DFT results

## spinel SiGe2N4
PBEsol results
remark: doubtful
energy of mixing from Ge3N4 and Si3N4 in the Fd-3m structure: 82.85 meV/atom

## Si2GeN4 (Imma)
LDA results
remark: doubtful: it includes the strain energy of another functional's geometry
energy of mixing from Ge3N4 and Si3N4 in the Fd-3m structure: 61.93 meV/atom